Calculated properties

Q: What does LAK give for rhombohedral cadmium indium oxide Cd3In2O6 [R3m] (remark: doubtful: it includes the strain energy of another functional's geometry)?
A: The ΔHf is -1.61 eV per atom.

Task: estimate the GGA-PBE result for cubic intermetallic Ni3Pd [Fm-3m].
Answer: ΔHf 0.13 eV per atom

Q: What does GGA-PBEsol give for WReS6 [P4/mmm]?
A: The ΔHf is 0.15 eV per atom.

Task: estimate the PBE+U result for orthorhombic cesium zinc vanadium oxide CsZnVO4 [Pna21].
Answer: ΔHf -2.28 eV per atom

In experiments on TaN (hexagonal), the formation enthalpy is -251 kJ/mol, or -1.3 eV/atom (298 K).
Task: estimate the revTPSS result for WC-type tantalum(III) nitride.
Answer: ΔHf -1.21 eV per atom

Task: estimate the PBE+D3(BJ) result for AlB7N8 [Cm].
Answer: ΔHf -1.12 eV per atom

Task: estimate the SCAN result for PtPbSeTe [P4/mmm] (remark: doubtful: it includes the strain energy of another functional's geometry).
Answer: ΔHf -0.10 eV per atom

Task: estimate the LDA result for Cs2PbSnI6 [Pmc21].
Answer: ΔHf -1.30 eV per atom

Task: estimate the GGA-PBE result for cubic intermetallic Nd4MnCd [F-43m].
Answer: ΔHf -0.03 eV per atom

Task: estimate the PET-OMat-S (machine-learned potential) result for orthorhombic tantalum niobium carbide TaNb2C3 [Immm].
Answer: ΔHf -0.57 eV per atom

Task: estimate the PET-OMat-S (machine-learned potential) result for monoclinic intermetallic RuCu3 [C2/m].
Answer: ΔHf 0.20 eV per atom

Q: What does GGA-PBE give for V6PN2 [P-31m] (P-31m order with 33% unlike pairs)?
A: The ΔHf is -0.72 eV per atom.